First-principles data

| formula | space group | case | lab value | functional | result |
|---|---|---|---|---|---|
| H-phase AlTi$_{2}$C | - | - | density = 4.1 g/cm³ (211 MAX phase) | r2SCAN meta-GGA | crystallographic density D$_{x}$ 4.04 g cm⁻³; formation energy with respect to competing phases -13 meV atom⁻¹; cohesive energy 5.94 eV/atom; Fermi-level density of states 0.31 per eV per atom |
| BaZn4O5 | Pmn21 | - | - | r2SCAN meta-GGA | crystallographic density D$_{x}$ 6.03 g cm⁻³; formation energy with respect to competing phases 27 meV atom⁻¹; cohesive energy 4.07 eV/atom |
| hexagonal CmCo$_{3}$B$_{2}$ | #191 | - | - | r2SCAN meta-GGA | crystallographic density D$_{x}$ 11.26 g cm⁻³; formation energy with respect to competing phases 33 meV atom⁻¹; cohesive energy 5.39 eV/atom; Fermi-level density of states 0.33 per eV per atom |
| FePb2Sb | C2/m | - | - | r2SCAN+rVV10 | crystallographic density D$_{x}$ 9.07 g cm⁻³; formation energy with respect to competing phases 61 meV atom⁻¹; cohesive energy 3.45 eV/atom; Fermi-level density of states 0.42 per eV per atom |
| monoclinic SnBi$_{2}$S$_{5}$ | #11 | - | - | r2SCAN+rVV10 | crystallographic density D$_{x}$ 5.84 g cm⁻³; formation energy with respect to competing phases 23 meV atom⁻¹; cohesive energy 3.45 eV/atom |
| monoclinic Cd$_{4}$SiAs$_{2}$Te$_{3}$ | #5 | - | - | r2SCAN+rVV10 | crystallographic density D$_{x}$ 5.61 g cm⁻³; formation energy with respect to competing phases 75 meV atom⁻¹; cohesive energy 2.68 eV/atom |
| monoclinic PdFeSbO$_{5}$ | #10 | - | - | r2SCAN+U+rVV10 | crystallographic density D$_{x}$ 6.64 g cm⁻³; formation energy with respect to competing phases 22 meV atom⁻¹; Fermi-level density of states 0.05 per eV per atom |
| Ta5B3 | P2/m | - | - | r2SCAN meta-GGA | crystallographic density D$_{x}$ 14.87 g cm⁻³; formation energy with respect to competing phases 61 meV atom⁻¹; cohesive energy 7.93 eV/atom; Fermi-level density of states 0.30 per eV per atom |
| NiAl5O6(OH)6 | Pmc21 | - | - | r2SCAN+U | crystallographic density D$_{x}$ 3.65 g cm⁻³; formation energy with respect to competing phases 16 meV atom⁻¹ |
| Zn3O2S | P3 | - | - | r2SCAN+rVV10 | crystallographic density D$_{x}$ 5.14 g cm⁻³; cohesive energy 3.67 eV/atom |
| monoclinic HfMg$_{3}$O$_{5}$ | #7 | - | - | r2SCAN meta-GGA | crystallographic density D$_{x}$ 5.81 g cm⁻³; formation energy with respect to competing phases 37 meV atom⁻¹; cohesive energy 6.07 eV/atom |
| tetragonal molybdenum monoboride | - | - | density = 8.77 g/cm³ (tetragonal, X-ray density) | r2SCAN meta-GGA | crystallographic density D$_{x}$ 8.61 g cm⁻³; cohesive energy 6.44 eV/atom; Fermi-level density of states 0.31 per eV per atom |
| tetragonal Ga$_{3}$N$_{2}$ | #115 | spin polarization neglected | - | r2SCAN meta-GGA | crystallographic density D$_{x}$ 6.05 g cm⁻³; cohesive energy 4.11 eV/atom; Fermi-level density of states 0.04 per eV per atom |
| tetragonal RhSr$_{2}$Se$_{3}$F | #123 | - | - | r2SCAN meta-GGA | crystallographic density D$_{x}$ 4.74 g cm⁻³; formation energy with respect to competing phases 351 meV atom⁻¹; cohesive energy 4.26 eV/atom; Fermi-level density of states 0.31 per eV per atom |
| rhombohedral AlIn$_{2}$O$_{4}$ | #166 | - | - | r2SCAN meta-GGA | crystallographic density D$_{x}$ 6.27 g cm⁻³; formation energy with respect to competing phases 51 meV atom⁻¹; cohesive energy 5.06 eV/atom; Fermi-level density of states 0.02 per eV per atom |
| monoclinic Cu$_{4}$O | #12 | - | - | r2SCAN meta-GGA | crystallographic density D$_{x}$ 7.37 g cm⁻³; formation energy with respect to competing phases 39 meV atom⁻¹; cohesive energy 3.95 eV/atom; Fermi-level density of states 0.13 per eV per atom |